According to r2SCAN molecular dynamics, the recoil ejection of WCl from the surface of initially clean W(110) surface with Cl at a coverage of 3.5 × 10¹⁴ cm⁻² (kick along the outward normal to the group WCl as a whole with ligands that it shared with its neighbours, which has 10 W-W and 2 Cl-W bonds to the surface and whose W lies 1.91 Å below the highest atom, 0.85 nm² cell at 0 K, one trajectory after a recoil of 12.74 eV) has a magnetic moment summed over the atomic spheres of the WCl at 159.84 fs of 3.64 μ_B, a magnetic moment summed over the atomic spheres of the WCl at 208.24 fs of 3.92 μ_B and a magnetic moment summed over the atomic spheres of the WCl at 261.83 fs of 3.85 μ_B.